{"formula": "CrIn2TeO8 (010)", "sg": "Cmmm, orthorhombic", "case": "slab thickness = 6.9 Å", "xc": "MS0", "EA [eV]": 6.34}
{"formula": "CsVSe2", "sg": "C2/c", "case": "(001) surface, 10.6 Å film", "xc": "r2SCAN", "EA [eV]": 3.93}
{"formula": "InGaTe2", "sg": "P-3m1", "case": "sheet, 2 layers", "xc": "HISS", "EA [eV]": 3.80}
{"formula": "SnS2 (110)", "sg": "I-42d, tetragonal", "case": "slab thickness = 6.1 Å", "xc": "MS0", "EA [eV]": 5.28, "measured": "SnS2 (P-3m1): electron affinity 4.16 eV (single crystal, 300 K, slight surface contamination, possible band bending, XPS and IPES)"}